According to LAK on r2SCAN geometries, an In atom (neighbours O at 2.08, 2.12, 2.19, 2.29 and 2.40 Å; nearest metal Zn at 3.35 Å; 4.86 Å from the defect) at an O vacancy (charge +1; the missing O was bonded to 1 Ga and 3 Zn; nearest metals Ga at 1.8 Å, Zn at 1.9 Å, Zn at 2.4 Å, Zn at 2.4 Å and Zn at 3.3 Å) in amorphous phase of In-Ga-Zn-O with 2:1:3 cation stoichiometry (remark: not checked against measurements; a learned potential made the glass; it may ionize in a larger cell; the isotropic part lacks core polarization; this form is never the stable one in HSE06) has an A_iso(¹¹⁵In) of 74.0 MHz, a principal value of A(¹¹⁵In) with the smallest magnitude of 71.0 MHz, a principal ¹¹⁵In hyperfine coupling constant of intermediate magnitude of 72.0 MHz and a ¹¹⁵In HFCC (largest-magnitude principal component) of 79.0 MHz.

According to HSE06 on r2SCAN geometries, an In atom (neighbours O at 2.07, 2.10, 2.11, 2.19 and 2.61 Å; H at 2.21 Å; nearest metal Ga at 3.21 Å; 2.21 Å from the defect) at interstitial H (charge 0; as H on metal; nearest metals Zn at 1.7 Å, In at 2.2 Å, Ga at 2.7 Å, Ga at 3.1 Å and Ga at 3.2 Å) in amorphous-phase InGaZnO4 (remark: a learned potential made the glass; the structure isn't a minimum in HSE06; this method's Ga and In couplings were 30 to 70% too small in two measured radicals; the isotropic part lacks core polarization; this form is never the stable one in HSE06) has an A_iso(¹¹⁵In) of -180 MHz, a principal value of A(¹¹⁵In) with the smallest magnitude of -154 MHz, a principal ¹¹⁵In hyperfine coupling constant of intermediate magnitude of -191 MHz and a ¹¹⁵In HFCC (largest-magnitude principal component) of -195 MHz.

At the HSE06 on r2SCAN geometries level, an In atom (neighbours O at 2.09, 2.13, 2.13, 2.14 and 2.18 Å; nearest metal Zn at 3.02 Å; 2.79 Å from the defect) at interstitial H (charge 0; as H on metal; nearest metals Zn at 1.7 Å, In at 2.0 Å, Zn at 2.7 Å, In at 2.8 Å and Zn at 3.2 Å) in amorphous phase of In-Ga-Zn-O with 1:1:4 cation stoichiometry (remark: a learned potential made the glass; the structure isn't a minimum in HSE06; this method's Ga and In couplings were 30 to 70% too small in two measured radicals; the isotropic part lacks core polarization; this form is never the stable one in HSE06) shows an A_iso(¹¹⁵In) of -54.2 MHz, a principal value of A(¹¹⁵In) with the smallest magnitude of -52.2 MHz, a principal ¹¹⁵In hyperfine coupling constant of intermediate magnitude of -54.4 MHz and a ¹¹⁵In HFCC (largest-magnitude principal component) of -55.8 MHz.

At the r2SCAN level, an In atom (neighbours O at 2.13, 2.15, 2.15, 2.18, 2.25 and 2.35 Å; nearest metal Ga at 3.07 Å; 4.85 Å from the defect) at an O vacancy (charge +1; the missing O was bonded to 2 In and 1 Ga; nearest metals Ga at 1.7 Å, In at 2.0 Å, In at 2.3 Å, Ga at 3.4 Å and Ga at 3.4 Å) in non-crystalline In-Ga oxide of metal composition In:Ga = 1:2 (remark: not checked against measurements; a learned potential made the glass; this method's Ga and In couplings were 30 to 70% too small in two measured radicals; the isotropic part lacks core polarization; this form is never the stable one in HSE06) shows an A_iso(¹¹⁵In) of 119 MHz, a principal value of A(¹¹⁵In) with the smallest magnitude of 114 MHz, a principal ¹¹⁵In hyperfine coupling constant of intermediate magnitude of 114 MHz and a ¹¹⁵In HFCC (largest-magnitude principal component) of 129 MHz.

At the HSE06 on r2SCAN geometries level, an In atom (neighbours O at 2.07, 2.16, 2.29 and 2.63 Å; nearest metal Zn at 3.20 Å; 2.04 Å from the defect) with the most spin in its sphere at an O vacancy (charge +1; the missing O was bonded to 1 In and 2 Zn; nearest metals In at 2.0 Å, Zn at 2.5 Å, Zn at 2.9 Å, Zn at 2.9 Å and Zn at 3.0 Å) in amorphous phase of In-Ga-Zn-O with 1:3:6 cation stoichiometry (remark: not checked against measurements; a learned potential made the glass; it may ionize in a larger cell; this method's Ga and In couplings were 30 to 70% too small in two measured radicals; the isotropic part lacks core polarization; this form is never the stable one in HSE06) shows an A_iso(¹¹⁵In) of 6214 MHz, a principal value of A(¹¹⁵In) with the smallest magnitude of 6134 MHz, a principal ¹¹⁵In hyperfine coupling constant of intermediate magnitude of 6136 MHz and a ¹¹⁵In HFCC (largest-magnitude principal component) of 6373 MHz.

According to HSE06 on r2SCAN geometries, an In atom (neighbours O at 2.12, 2.14, 2.17, 2.19, 2.25 and 2.36 Å; nearest metal Zn at 3.02 Å; 3.52 Å from the defect) at interstitial H (charge 0; as H on metal; nearest metals Zn at 1.7 Å, Zn at 1.9 Å, In at 2.7 Å, Ga at 3.1 Å and In at 3.3 Å) in amorphous phase of In-Ga-Zn-O with 3:1:2 cation stoichiometry (remark: a learned potential made the glass; the structure isn't a minimum in HSE06; this method's Ga and In couplings were 30 to 70% too small in two measured radicals; the isotropic part lacks core polarization; this form is never the stable one in HSE06) has an A_iso(¹¹⁵In) of -26.2 MHz, a principal value of A(¹¹⁵In) with the smallest magnitude of -25.7 MHz, a principal ¹¹⁵In hyperfine coupling constant of intermediate magnitude of -26.1 MHz and a ¹¹⁵In HFCC (largest-magnitude principal component) of -26.7 MHz.

At the LAK on r2SCAN geometries level, an In atom (neighbours O at 2.13, 2.16, 2.18, 2.18 and 2.23 Å; nearest metal Zn at 2.92 Å; 2.5 Å from the defect) at an O vacancy (charge +1; the missing O was bonded to 2 In and 2 Zn; nearest metals In at 2.0 Å, Zn at 2.0 Å, In at 2.5 Å, Zn at 2.6 Å and Zn at 3.5 Å) in amorphous phase of In-Ga-Zn-O with 1:1:2 cation stoichiometry (remark: not checked against measurements; a learned potential made the glass; the isotropic part lacks core polarization; this form is never the stable one in HSE06) shows an A_iso(¹¹⁵In) of -30.7 MHz, a principal value of A(¹¹⁵In) with the smallest magnitude of -29.4 MHz, a principal ¹¹⁵In hyperfine coupling constant of intermediate magnitude of -31.0 MHz and a ¹¹⁵In HFCC (largest-magnitude principal component) of -31.8 MHz.

According to HSE06 on r2SCAN geometries, an In atom (neighbours O at 2.07, 2.11, 2.15 and 2.22 Å; nearest metal In at 3.12 Å; 2.15 Å from the defect) with the most spin in its sphere at an O vacancy (charge +1; the missing O was bonded to 2 In and 2 Zn; nearest metals In at 2.1 Å, Zn at 2.2 Å, In at 2.3 Å, Zn at 2.5 Å and Zn at 3.5 Å) in amorphous In-Ga-Zn oxide (In:Ga:Zn = 2:1:1) (remark: not checked against measurements; a learned potential made the glass; it may ionize in a larger cell; this method's Ga and In couplings were 30 to 70% too small in two measured radicals; the isotropic part lacks core polarization; this form is never the stable one in HSE06) has an A_iso(¹¹⁵In) of 1819 MHz, a principal value of A(¹¹⁵In) with the smallest magnitude of 1771 MHz, a principal ¹¹⁵In hyperfine coupling constant of intermediate magnitude of 1773 MHz and a ¹¹⁵In HFCC (largest-magnitude principal component) of 1912 MHz.

At the HSE06 on r2SCAN geometries level, an In atom (neighbours O at 2.09, 2.10, 2.16, 2.17 and 2.18 Å; nearest metal Zn at 2.94 Å; 3.63 Å from the defect) at interstitial H (charge 0; as H on metal; nearest metals Zn at 1.7 Å, In at 2.5 Å, In at 2.7 Å, Zn at 2.9 Å and In at 3.1 Å) in amorphous In-Ga-Zn oxide (In:Ga:Zn = 4:1:1) (remark: a learned potential made the glass; the structure isn't a minimum in HSE06; this method's Ga and In couplings were 30 to 70% too small in two measured radicals; the isotropic part lacks core polarization; this form is never the stable one in HSE06) shows an A_iso(¹¹⁵In) of -32.9 MHz, a principal value of A(¹¹⁵In) with the smallest magnitude of -32.2 MHz, a principal ¹¹⁵In hyperfine coupling constant of intermediate magnitude of -33.0 MHz and a ¹¹⁵In HFCC (largest-magnitude principal component) of -33.5 MHz.

According to r2SCAN, an In atom (neighbours O at 2.00, 2.04, 2.23, 2.28, 2.45 and 2.47 Å; nearest metal Ga at 3.30 Å; 5.88 Å from the defect) at an O vacancy holding one H (charge 0; as H on metal; the missing O was bonded to 3 Ga; nearest metals Ga at 1.8 Å, Ga at 1.9 Å, Ga at 2.2 Å, Ga at 3.3 Å and In at 3.9 Å) in non-crystalline In-Ga oxide of metal composition In:Ga = 1:5 (remark: not checked against measurements; a learned potential made the glass; the structure isn't a minimum in HSE06; this method's Ga and In couplings were 30 to 70% too small in two measured radicals; the isotropic part lacks core polarization; this form is never the stable one in HSE06) has an A_iso(¹¹⁵In) of 88.8 MHz, a principal value of A(¹¹⁵In) with the smallest magnitude of 87.5 MHz, a principal ¹¹⁵In hyperfine coupling constant of intermediate magnitude of 87.9 MHz and a ¹¹⁵In HFCC (largest-magnitude principal component) of 90.9 MHz.

At the HSE06 on r2SCAN geometries level, the metal with the most spin at an O vacancy (charge +1) in amorphous In-Zn oxide (In:Zn = 1:1) (remark: not checked against measurements; a learned potential made the glass; this method's Ga and In couplings were 30 to 70% too small in two measured radicals; the isotropic part lacks core polarization; such forms are almost never the stable ones; most sites may ionize in a larger cell) shows an isotropic ¹¹⁵In hyperfine coupling (mean over 14 sites where that is In) of 2988 MHz, a Fermi-contact term of the ¹¹⁵In hyperfine interaction (lowest value among 14 sites where that atom is In) of 1242 MHz, an isotropic part of the ¹¹⁵In hyperfine tensor (highest across 14 sites where the atom concerned is In) of 5351 MHz, a scatter (1σ) of the isotropic ¹¹⁵In hyperfine coupling (over 14 sites where that is In) of 1281 MHz, an isotropic ¹¹⁵In hyperfine coupling (mean over the 10 sites where it's bonded to 4 O) of 3211 MHz and an isotropic ¹¹⁵In hyperfine coupling (mean over the 3 sites where it's bonded to 5 O) of 2522 MHz.

At the r2SCAN level, an In atom (neighbours O at 2.04, 2.05, 2.05 and 2.12 Å; nearest metal Ga at 3.28 Å; 2.5 Å from the defect) at an O vacancy (charge +1; the missing O was bonded to 3 In and 1 Ga; nearest metals In at 1.9 Å, In at 2.3 Å, In at 2.5 Å, Ga at 2.8 Å and In at 3.8 Å) in amorphous In-Ga-Zn oxide (In:Ga:Zn = 3:2:1) (remark: not checked against measurements; a learned potential made the glass; it may ionize in a larger cell; this method's Ga and In couplings were 30 to 70% too small in two measured radicals; the isotropic part lacks core polarization; this form is never the stable one in HSE06) shows an A_iso(¹¹⁵In) of 264 MHz, a principal value of A(¹¹⁵In) with the smallest magnitude of 258 MHz, a principal ¹¹⁵In hyperfine coupling constant of intermediate magnitude of 260 MHz and a ¹¹⁵In HFCC (largest-magnitude principal component) of 276 MHz.

At the r2SCAN level, an In atom (neighbours O at 2.08, 2.11, 2.14, 2.16 and 2.27 Å; nearest metal Ga at 3.04 Å; 2.88 Å from the defect) at interstitial H (charge 0; as H on metal; nearest metals Zn at 1.7 Å, Zn at 2.0 Å, In at 2.9 Å, In at 3.0 Å and In at 3.2 Å) in amorphous phase of In-Ga-Zn-O with 3:1:1 cation stoichiometry (remark: a learned potential made the glass; the structure isn't a minimum in HSE06; this method's Ga and In couplings were 30 to 70% too small in two measured radicals; the isotropic part lacks core polarization; this form is never the stable one in HSE06) shows an A_iso(¹¹⁵In) of -45.4 MHz, a principal value of A(¹¹⁵In) with the smallest magnitude of -44.1 MHz, a principal ¹¹⁵In hyperfine coupling constant of intermediate magnitude of -44.8 MHz and a ¹¹⁵In HFCC (largest-magnitude principal component) of -47.2 MHz.

According to HSE06 on r2SCAN geometries, an In atom (neighbours O at 2.09, 2.10, 2.12, 2.18 and 2.36 Å; nearest metal Ga at 2.89 Å; 5.04 Å from the defect) at an O vacancy (charge +1; the missing O was bonded to 2 In and 1 Ga; nearest metals Ga at 1.9 Å, In at 2.0 Å, In at 2.7 Å, In at 3.3 Å and In at 3.5 Å) in non-crystalline In-Ga oxide of metal composition In:Ga = 2:1 (remark: not checked against measurements; a learned potential made the glass; it may ionize in a larger cell; this method's Ga and In couplings were 30 to 70% too small in two measured radicals; the isotropic part lacks core polarization; this form is never the stable one in HSE06) has an A_iso(¹¹⁵In) of 160 MHz, a principal value of A(¹¹⁵In) with the smallest magnitude of 156 MHz, a principal ¹¹⁵In hyperfine coupling constant of intermediate magnitude of 156 MHz and a ¹¹⁵In HFCC (largest-magnitude principal component) of 166 MHz.

At the LAK on r2SCAN geometries level, an In atom (neighbours O at 2.11, 2.12, 2.14, 2.15 and 2.28 Å; nearest metal Ga at 3.15 Å; 4.41 Å from the defect) at an O vacancy (charge +1; the missing O was bonded to 1 In and 2 Ga; nearest metals Ga at 1.9 Å, Ga at 2.0 Å, In at 2.5 Å, In at 2.9 Å and Ga at 3.2 Å) in non-crystalline In-Ga oxide of metal composition In:Ga = 1:1 (remark: not checked against measurements; a learned potential made the glass; it may ionize in a larger cell; the isotropic part lacks core polarization; this form is never the stable one in HSE06) shows an A_iso(¹¹⁵In) of 123 MHz, a principal value of A(¹¹⁵In) with the smallest magnitude of 119 MHz, a principal ¹¹⁵In hyperfine coupling constant of intermediate magnitude of 120 MHz and a ¹¹⁵In HFCC (largest-magnitude principal component) of 129 MHz.

At the LAK on r2SCAN geometries level, an In atom (neighbours O at 2.05, 2.24, 2.26, 2.29 and 2.57 Å; nearest metal Ga at 2.90 Å; 1.96 Å from the defect) with the most spin in its sphere at an O vacancy (charge +1; the missing O was bonded to 3 In; nearest metals In at 2.0 Å, In at 2.2 Å, In at 2.8 Å, Ga at 3.3 Å and Ga at 3.9 Å) in amorphous phase of In-Ga-Zn-O with 1:2:1 cation stoichiometry (remark: not checked against measurements; a learned potential made the glass; the isotropic part lacks core polarization; this form is never the stable one in HSE06) shows an A_iso(¹¹⁵In) of 2821 MHz, a principal value of A(¹¹⁵In) with the smallest magnitude of 2750 MHz, a principal ¹¹⁵In hyperfine coupling constant of intermediate magnitude of 2757 MHz and a ¹¹⁵In HFCC (largest-magnitude principal component) of 2955 MHz.

According to LAK on r2SCAN geometries, an In atom (neighbours O at 2.05, 2.12, 2.18, 2.29, 2.31 and 2.54 Å; nearest metal In at 3.23 Å; 4.47 Å from the defect) at an O vacancy (charge +1; the missing O was bonded to 4 In; nearest metals In at 1.7 Å, In at 2.4 Å, In at 2.5 Å, In at 2.8 Å and Zn at 3.6 Å) in amorphous In-Zn oxide (In:Zn = 2:1) (remark: not checked against measurements; a learned potential made the glass; it may ionize in a larger cell; the isotropic part lacks core polarization; this form is never the stable one in HSE06) has an A_iso(¹¹⁵In) of 44.6 MHz, a principal value of A(¹¹⁵In) with the smallest magnitude of 43.3 MHz, a principal ¹¹⁵In hyperfine coupling constant of intermediate magnitude of 43.7 MHz and a ¹¹⁵In HFCC (largest-magnitude principal component) of 46.8 MHz.

According to r2SCAN, an In atom (neighbours O at 2.00, 2.06, 2.09 and 2.13 Å; nearest metal Zn at 3.06 Å; 2.46 Å from the defect) at an O vacancy (charge +1; the missing O was bonded to 3 In and 1 Zn; nearest metals Zn at 1.8 Å, In at 2.3 Å, In at 2.5 Å, In at 2.8 Å and In at 2.9 Å) in amorphous phase of In-Ga-Zn-O with 5:1:6 cation stoichiometry (remark: not checked against measurements; a learned potential made the glass; it may ionize in a larger cell; this method's Ga and In couplings were 30 to 70% too small in two measured radicals; the isotropic part lacks core polarization; this form is never the stable one in HSE06) has an A_iso(¹¹⁵In) of 117 MHz, a principal value of A(¹¹⁵In) with the smallest magnitude of 111 MHz, a principal ¹¹⁵In hyperfine coupling constant of intermediate magnitude of 112 MHz and a ¹¹⁵In HFCC (largest-magnitude principal component) of 127 MHz.

At the HSE06 on r2SCAN geometries level, an In atom (neighbours O at 2.09, 2.11, 2.15, 2.17 and 2.23 Å; nearest metal Ga at 3.09 Å; 3.63 Å from the defect) at interstitial H (charge 0; as H on metal; nearest metals Zn at 1.7 Å, In at 2.4 Å, Zn at 3.0 Å, In at 3.2 Å and Zn at 3.2 Å) in amorphous In-Ga-Zn oxide (In:Ga:Zn = 4:2:3) (remark: a learned potential made the glass; the structure isn't a minimum in HSE06; this method's Ga and In couplings were 30 to 70% too small in two measured radicals; the isotropic part lacks core polarization; this form is never the stable one in HSE06) shows an A_iso(¹¹⁵In) of -39.6 MHz, a principal value of A(¹¹⁵In) with the smallest magnitude of -37.2 MHz, a principal ¹¹⁵In hyperfine coupling constant of intermediate magnitude of -40.5 MHz and a ¹¹⁵In HFCC (largest-magnitude principal component) of -41.3 MHz.

At the HSE06 on r2SCAN geometries level, an In atom (neighbours O at 2.13, 2.13, 2.16, 2.21, 2.21 and 2.42 Å; nearest metal In at 3.16 Å; 4.59 Å from the defect) at an O vacancy (charge +1; the missing O was bonded to 1 In, 1 Ga and 1 Zn; nearest metals Zn at 1.8 Å, In at 1.9 Å, Ga at 2.4 Å, Zn at 3.0 Å and In at 3.3 Å) in amorphous phase of In-Ga-Zn-O with 2:1:2 cation stoichiometry (remark: not checked against measurements; a learned potential made the glass; this method's Ga and In couplings were 30 to 70% too small in two measured radicals; the isotropic part lacks core polarization; this form is never the stable one in HSE06) shows an A_iso(¹¹⁵In) of 72.1 MHz, a principal value of A(¹¹⁵In) with the smallest magnitude of 69.9 MHz, a principal ¹¹⁵In hyperfine coupling constant of intermediate magnitude of 70.2 MHz and a ¹¹⁵In HFCC (largest-magnitude principal component) of 76.1 MHz.

At the r2SCAN level, an In atom (neighbours O at 2.09, 2.15, 2.20, 2.25, 2.33 and 2.35 Å; nearest metal Zn at 3.20 Å; 3.96 Å from the defect) at interstitial H (charge 0; as H on metal; nearest metals Zn at 1.8 Å, Zn at 2.0 Å, In at 2.2 Å, Zn at 3.1 Å and Zn at 3.1 Å) in non-crystalline In-Zn oxide of metal composition In:Zn = 1:2 (remark: a learned potential made the glass; the structure isn't a minimum in HSE06; this method's Ga and In couplings were 30 to 70% too small in two measured radicals; the isotropic part lacks core polarization; this form is never the stable one in HSE06) shows an A_iso(¹¹⁵In) of -40.7 MHz, a principal value of A(¹¹⁵In) with the smallest magnitude of -40.5 MHz, a principal ¹¹⁵In hyperfine coupling constant of intermediate magnitude of -40.6 MHz and a ¹¹⁵In HFCC (largest-magnitude principal component) of -41.1 MHz.

At the HSE06 on r2SCAN geometries level, an In atom (neighbours O at 2.04, 2.06, 2.06, 2.13 and 2.64 Å; nearest metal Zn at 2.81 Å; 4.97 Å from the defect) at an O vacancy (charge +1; the missing O was bonded to 2 In and 1 Ga; nearest metals Ga at 1.8 Å, In at 2.5 Å, In at 2.5 Å, Zn at 2.9 Å and Ga at 3.0 Å) in amorphous phase of In-Ga-Zn-O with 2:3:1 cation stoichiometry (remark: not checked against measurements; a learned potential made the glass; it may ionize in a larger cell; this method's Ga and In couplings were 30 to 70% too small in two measured radicals; the isotropic part lacks core polarization; this form is never the stable one in HSE06) shows an A_iso(¹¹⁵In) of 299 MHz, a principal value of A(¹¹⁵In) with the smallest magnitude of 293 MHz, a principal ¹¹⁵In hyperfine coupling constant of intermediate magnitude of 293 MHz and a ¹¹⁵In HFCC (largest-magnitude principal component) of 310 MHz.

At the r2SCAN level, an In atom (neighbours O at 2.03, 2.09, 2.10, 2.19 and 2.28 Å; nearest metal Zn at 3.12 Å; 4.41 Å from the defect) at an O vacancy holding two H (charge +1; as H2; the missing O was bonded to 3 Ga; nearest metals Ga at 1.9 Å, Ga at 2.4 Å, Ga at 2.8 Å, Ga at 3.0 Å and Ga at 3.2 Å) in amorphous phase of In-Ga-Zn-O with 1:4:1 cation stoichiometry (remark: not checked against measurements; a learned potential made the glass; this method's Ga and In couplings were 30 to 70% too small in two measured radicals; the isotropic part lacks core polarization; this form is never the stable one in HSE06) shows an A_iso(¹¹⁵In) of 104 MHz, a principal value of A(¹¹⁵In) with the smallest magnitude of 101 MHz, a principal ¹¹⁵In hyperfine coupling constant of intermediate magnitude of 102 MHz and a ¹¹⁵In HFCC (largest-magnitude principal component) of 110 MHz.

At the r2SCAN level, an In atom (neighbours O at 2.12, 2.17, 2.20, 2.24, 2.26 and 2.34 Å; nearest metal Zn at 3.09 Å; 5.13 Å from the defect) at an O vacancy (charge +1; the missing O was bonded to 3 In; nearest metals In at 2.1 Å, In at 2.5 Å, In at 2.6 Å, In at 3.1 Å and In at 3.3 Å) in non-crystalline In-Zn oxide of metal composition In:Zn = 5:1 (remark: not checked against measurements; a learned potential made the glass; it may ionize in a larger cell; this method's Ga and In couplings were 30 to 70% too small in two measured radicals; the isotropic part lacks core polarization; this form is never the stable one in HSE06) shows an A_iso(¹¹⁵In) of 273 MHz, a principal value of A(¹¹⁵In) with the smallest magnitude of 271 MHz, a principal ¹¹⁵In hyperfine coupling constant of intermediate magnitude of 271 MHz and a ¹¹⁵In HFCC (largest-magnitude principal component) of 279 MHz.